Compound & Space group & Case & Method & Remark & Result \\
\hline
α-cristobalite SiO$_2$(101) surface with 4.9 single silanol groups per nm² & - & C atom (in C4H12N2Si; bonded to 2 H and N) of the adsorbed product of the step O-SiH(NMe2)2* + H → O-SiH(NMe2)(NMeCH2)* + H2 (earlier: SiH(NMe2)3 binds at O-H and loses NMe2 as HNMe2), surface coverage 0.61 nm⁻² & r2SCAN on r2SCAN+rVV10 geometries & the product may have lower forms & net Bader charge of the carbon atom in the ground state 0.28 e; Bader charge of C with the core hole (hole charge included) -0.68 e; ground-state local spin moment of C 0.33 Bohr magnetons; site-resolved C spin moment after core-hole creation 0.22 Bohr magnetons; adsorbate Bader electron gain in the core-hole state (overstates charge transfer) 0.12 \\
Mo(110)-(2×1) with 0.5 ML of O in threefold hollow sites & - & C atom (in C3H3N2; bonded to H, C and N; one of 2 alike) of reacted imidazole (split into C3H3N2 (on Mo) and H (on Mo)), surface coverage 0.89 nm⁻² & r2SCAN on r2SCAN+rVV10 geometries & other products may be lower & net Bader charge of the carbon atom in the ground state 0.45 e; Bader charge of C with the core hole (hole charge included) -0.82 e; adsorbate Bader electron gain in the core-hole state (overstates charge transfer) 0.59; difference between the highest and lowest initial-state C 1s shifts of like atoms 0.35 eV \\
hydroxylated m-HfO$_2$($\bar{1}$11) with terminal and bridging OH coverages of 2.3 and 2.3 nm⁻² & - & C atom (in C2H5S; bonded to 2 H, C and S) of the adsorbed product of the step OH* + EtSH → SEt* + H2O, surface coverage 0.76 nm⁻² & r2SCAN on r2SCAN+rVV10 geometries & the product may have lower forms & net Bader charge of the carbon atom in the ground state -0.08 e; Bader charge of C with the core hole (hole charge included) -1.09 e; adsorbate Bader electron gain in the core-hole state (overstates charge transfer) 0.24 \\
pristine C54 TiSi$_2$(001) & - & C atom (bonded to H and 2 C) of intact adsorbed hexafluoroacetylacetone (enol), surface coverage 0.64 nm⁻² & r2SCAN on r2SCAN+rVV10 geometries & the thin slab distorts; the surface is metastable, as it has a lower form & net Bader charge of the carbon atom in the ground state 0.19 e; Bader charge of C with the core hole (hole charge included) -1.20 e; adsorbate Bader electron gain in the core-hole state (overstates charge transfer) 0.64 \\
bare Ru(0001) & - & C atom (in C14H16Ru; bonded to H, 2 C and Ru; one of 5 alike) of reacted Ru(EtCp)2 (split into C14H16Ru (on Ru) and 2 × H (on Ru)), coverage 0.99 per nm² & r2SCAN on r2SCAN+rVV10 geometries & other products may be lower & net Bader charge of the carbon atom in the ground state -0.22 e; Bader charge of C with the core hole (hole charge included) -1.23 e; adsorbate Bader electron gain in the core-hole state (overstates charge transfer) 0.66; difference between the highest and lowest initial-state C 1s shifts of like atoms 0.30 eV \\
4H-CSi & P6$_3$mc, No. 186 & phosphorus–nitrogen defect pair (P$_{Si}$–N$_{C}$), 4H polytype, charge 0, on the C site with 4 Si at 1.88 to 1.90 Å and the Si site with 4 C at 1.88 to 1.89 Å, atom: C with 1 P at 1.81 Å and 3 Si at 1.88 to 1.91 Å, 1.8 Å from the defect & r2SCAN & - & net Bader charge on C in the ground state -2.49 e; Δq$_{Bader}$(C) relative to the pristine bulk 0.24 e \\
amorphous Al2O3 with 7.2 OH per nm² & - & C atom (bonded to 3 H and Al; one of 3 alike) of intact adsorbed AlMe3, coverage 0.90 per nm² & r2SCAN on r2SCAN+rVV10 geometries & one small patch, and a learned potential made the glass; the surface is metastable, as it has a lower form; at best metastable, as a reacted form is lower; a bond of the surface opens & net Bader charge of the carbon atom in the ground state -0.66 e; Bader charge of C with the core hole (hole charge included) -1.34 e; adsorbate Bader electron gain in the core-hole state (overstates charge transfer) 0.09; difference between the highest and lowest initial-state C 1s shifts of like atoms 0.46 eV \\